Simulation summary

Crystal & Space group & Theory & Remark & m$_e$* [m₀] \\
\hline
CaNb2O6 & C2/m & vdW-DF & - & 1.27 \\
ScBS$_3$ & C2/m & r2SCAN+D3(BJ)-ATM+SOC & - & 1.96 \\
ordered Al$_{1.5}$In$_{0.5}$SiS & C2 & r2SCAN meta-GGA & - & 0.42 \\
MgTlBiCl6 & P312 & DFT (PBEsol) & doubtful & 0.81 \\
Hf$_3$SnS$_8$ & P2 & HSE06 hybrid DFT & - & 0.58 \\
Ag2ZnSiSe2S2 & C2 & DFT-LDA & - & 0.14 \\
KAgZrF$_6$ & P312 & HSE12+SOC & - & 0.73 \\
NiNb$_2$O$_6$ & C2/m & DFT (PBEsol) & doubtful & 4.20 \\